amorphous SiO2 with 4.1 OH per nm², etch step (*O)2SiF2 + HF(g) → (*O)SiF3 + *OH (HF breaking the Si-O back bond, with a neighbouring group of the surface as the proton's relay; once the site has reacted with 1 HF), at a site where one Si atom starts bonded to F at 1.57, F at 1.58, O at 1.59, O at 1.61 Å, 1.45 nm² cell / r²SCAN+rVV10 (remark: one patch of a glass that a learned potential made; one site of one small amorphous model; the surface is metastable, as it has a lower form) / atomic charge of the reacting Si atom at the transition state from Bader analysis 3.39 e / atomic charge of the reacting F atom at the transition state from Bader analysis -0.87 e